First-principles data

crystal & symmetry & method & density of states within about 0.2 eV of the Fermi level [states/eV per atom] & mean Fermi velocity [10⁵ m/s] & spin polarisation near the Fermi level [%] & largest spin moment on one atom [μB] \\
\hline
FeNi$_2$Pt & P$\bar{6}$m2 & DFT-PBE & 1.056 & 2.980 & -63.98 & 2.685 \\